Calculations on Ti5RuAl10 in P4mm with DFT (r2SCAN) yield an atomic volume of 15.4 A^3/atom. Calculations on W2CrN3 in P-6m2, hexagonal with SevenNet-l3i5 (machine-learned potential) (remark: not the ground state) yield an atomic volume of 9.8 A^3/atom. With PET-OMAD-S (machine-learned potential), we obtain for Cs4Si3Se3 in Fmm2, orthorhombic an atomic volume of 36.0 A^3/atom. With DFT-PBEsol, we obtain for ordered In0.75Ga0.25N in Cm, monoclinic (+2.4% biaxial strain in the (100) plane) an atomic volume of 14.8 A^3/atom.